Computed values

NaLiSb4 in C2/m; DFT-HSE06; volume per atom: 30.1 Å³/atom